Simulation summary

An Y atom occupying a Mn lattice site in AlB2-type MnB2 (on 1 of 8 sublattice sites) was studied in optB86b-vdW, where its DOS within ~0.4 eV of EF equals 0.370 states/eV per atom, its near-EF spin polarization equals 4.10 %, its M_tot per cell equals 2.261 μ_B and its highest spin moment of any atom equals 2.591 μ_B.
A Pb atom occupying an Al lattice site in orthorhombic Au6CuAl2 (Fmmm) (on 1 of 6 sublattice sites) was studied in hybrid DFT (HSE06), where its DOS within ~0.4 eV of EF equals 0.259 states/eV per atom.
Within hybrid DFT (HSE06), a Co atom occupying a Zn lattice site (site 2 of 5) in monoclinic ZnS (Cm) (on 1 of 15 sublattice sites) is found to have a calculated maximum bandgap in the neighbourhood of the Fermi energy of 3.240 eV, a calculated E_gap (HOMO-LUMO) of 3.240 eV, a M_tot per cell of 3 μ_B and a highest spin moment of any atom of 2.594 μ_B. When undoped ZnS (β (cubic)) is measured, the band gap is 3.6 eV (direct).
Within hybrid DFT (HSE06), the (010) face of monoclinic CdSbO2Cl (P2_1/m) (12.0 Å thick layer) is found to have a surface formation energy of 0.41 J m⁻².
A neutral Si vacancy (site 3 of 3) in La2Ni3ZnSi4 (P-4m2) (30-atom cell, from the pure elements) was studied in hybrid DFT (HSE06) (remark: doubtful: it includes the strain energy of another functional's geometry), where its defect formation enthalpy ΔHf equals 2.45 eV.
Within DFT (PBEsol), MgScCu2Ga2 (P-3m1) is found to have a DOS within ~0.4 eV of EF of 0.422 states/eV per atom.
Within r2SCAN+rVV10, the (10-10) face of hexagonal MgCu3Ga2 (P6_3/mmc) (10.8 Å thick layer) (remark: doubtful: it includes the strain energy of another functional's geometry) is found to have a surface formation energy of 1.55 J m⁻².
Within hybrid DFT (HSE06), the (010) face of monoclinic HgZnSSe (Pm) (14.1 Å thick layer) is found to have a calculated lowest direct band-gap energy E_dir of 1.781 eV.
tetragonal Al2Te5 (I4/m) was studied in hybrid DFT (HSE06), where its calculated Eg equals 1.86 eV.
Fe substituting for Rh in Y2IrRh (P4/mmm) (1 in 8) was studied in hybrid DFT (HSE06) (remark: doubtful), where its substitutional energy equals 2.02 eV.
Within DFT-LDA, the (010) face of orthorhombic Ti6CoCu5 (Cmm2) (6.5 Å thick layer) is found to have an electron work function of 4.39 eV.
A neutral F vacancy defect in trigonal CsNaPbF6 (P312) (relative to the pure elements, supercell of 27 atoms) was studied in DFT (r2SCAN), where its defect formation enthalpy ΔHf equals 3.35 eV.